First-principles data

[r²SCAN+rVV10] PtMnMgCuSe4 (space group P-4m2): mass per unit volume = 5.95 g/cm3, energy relative to the most stable decomposition products = 108 meV atom⁻¹, crystal binding energy relative to isolated atoms = 3.96 eV atom⁻¹, density of states at the Fermi energy = 0.26 per eV per atom
[r2SCAN] PtIrCoFe6 (space group P-3m1), (10-10) face: electron work function = 4.3 eV
[r2SCAN] Ti3MnFe4Co4AlSi3 (space group P4/mmm): average volume per atom = 11 Å3/atom
[r2SCAN] TcSr2NaO6 (space group P2_1/c): optical dielectric constant calculated with r2SCAN = 4.51